Computed values

PET-MAD-S 1.6 (machine-learned potential) gives Y2Pt6P (No. 12) a Hill-averaged shear modulus GH of 48.77 GPa, a modulus of elasticity (Hill average) of 133.1 GPa and a Poisson's ratio (Hill) of 0.365. PET-OMAD-S (machine-learned potential) predicts that Ca3Zn2Ge4 (No. 12) has a Hill-averaged shear modulus GH of 37.11 GPa, a modulus of elasticity (Hill average) of 91.45 GPa, a Poisson's ratio (Hill) of 0.232, a polycrystalline P-wave velocity of 4.684 km/s, a transverse sound velocity vt of the polycrystalline aggregate of 2.766 km/s and an elastic Debye temperature θD of 332.8 K.